DFT-r2SCAN predicts that the (011̄2) facet of NZP-type calcium titanium phosphate (remark: may be polar) has a surface energy of 1.0 J/m^2.
DFT-r2SCAN gives the (210) surface of ErRhP [Pnma] a surface energy of 1.3 J/m^2.
DFT-r2SCAN predicts that the (221) facet of tetragonal cerium tetraboride [No. 127] has a surface energy of 1.9 J/m^2.
DFT-r2SCAN predicts that the (100) facet of orthorhombic BeY₂CaO₅ [No. 33] (remark: may be polar) has a surface energy of 1.8 J/m^2.
r2SCAN+rVV10 gives the (100) facet of orthorhombic Hg₂AgBS₄ [No. 31] a surface energy of 0.4 J/m^2.
DFT-r2SCAN predicts that the (170) facet of orthorhombic Zn₃Pt₂Sr₃ [No. 63] has a surface energy of 0.6 J/m^2.
DFT-r2SCAN predicts that the (01-11) surface of TiMnAs2 [P-3m1] has a surface energy of 1.1 J/m^2.
DFT-r2SCAN gives the (100) facet of orthorhombic Al₅As₃Se₃ [No. 25] a surface energy of 0.7 J/m^2.
DFT-r2SCAN predicts that the (010) surface of Mg7Pd2Ga2 [C2/m] has a surface energy of 1.0 J/m^2.
RPBE gives the (0001) facet of hexagonal Mn₆TbGe₆ [No. 191] a surface energy of 1.4 J/m^2.
DFT-r2SCAN predicts that the (332) facet of tetragonal W₂Si [No. 140] has a surface energy of 2.7 J/m^2.
DFT-r2SCAN predicts that the (101̄2) facet of hexagonal BaLiP [No. 194] has a surface energy of 0.6 J/m^2.
r2SCAN+rVV10 gives the (210) facet of double perovskite CuBiCs₂Cl₆ [No. 225] (remark: perhaps lowered by a distortion) a surface energy of 0.3 J/m^2.
DFT-r2SCAN predicts that the (111) facet of tetragonal PtPd₅Si [No. 123] has a surface energy of 1.7 J/m^2.
DFT (LDA) predicts that the (100) facet of tetragonal Ti₃Ge [No. 82] has a surface energy of 2.2 J/m^2.
r2SCAN+rVV10 gives the (012) facet of orthorhombic cesium thiocyanate [No. 62] a surface energy of 0.2 J/m^2.
r2SCAN+rVV10 gives the (100) facet of monoclinic ZrPbO₄ [No. 13] a surface energy of 1.6 J/m^2.
DFT-r2SCAN gives the (011̄3) facet of trigonal GdLi₃Sb₂ [No. 164] a surface energy of 0.6 J/m^2.
DFT-r2SCAN gives the (0001) surface of ZrBeB [P63/mmc] a surface energy of 2.7 J/m^2.
r2SCAN+rVV10 predicts that the (201) facet of orthorhombic Pb₃NaTe₄ [No. 65] has a surface energy of 0.3 J/m^2.
DFT-r2SCAN gives the (11-1) surface of ZnAl2Se2S2 [C2] (remark: may be polar) a surface energy of 0.6 J/m^2.
DFT-r2SCAN predicts that the (132) facet of monoclinic AlMg₆Li₂ [No. 12] (remark: perhaps lowered by a distortion) has a surface energy of 0.6 J/m^2.
DFT-PBEsol gives the (103) facet of orthorhombic ReW₂Ti [No. 71] a surface energy of 3.6 J/m^2.
DFT-r2SCAN predicts that the (110) facet of orthorhombic Sn₂ZnO₅ [No. 63] has a surface energy of 0.9 J/m^2.
DFT-r2SCAN predicts that the (101̄1) facet of hexagonal SrP [No. 189] (remark: may be polar) has a surface energy of 0.8 J/m^2.
DFT-r2SCAN gives the (011̄) facet of triclinic Ni₇CoSi₈ [No. 2] (NM calculation) a surface energy of 2.0 J/m^2.
DFT-r2SCAN gives the (112̄0) facet of rhombohedral Zn₁₆AuY₂ [No. 160] a surface energy of 1.2 J/m^2.
DFT-r2SCAN predicts that the (013) facet of orthorhombic In₂Au₂Ba [No. 62] has a surface energy of 0.7 J/m^2.
rev-vdW-DF2 predicts that the (01-12) surface of BiAs [R3m] has a surface energy of 0.5 J/m^2.
DFT-r2SCAN gives the (100) facet of monoclinic FeMnSi₂ [No. 4] a surface energy of 1.9 J/m^2.
DFT-r2SCAN gives the (010) facet of orthorhombic IrVHf [No. 63] a surface energy of 2.8 J/m^2.
DFT-r2SCAN predicts that the (010) surface of Ag2CoO5 [C2/c] has a surface energy of 0.5 J/m^2.